When monoclinic Co4 Mn1 Ni8 in C2/m is calculated with r²SCAN, the formation energy is 0.0 eV per atom.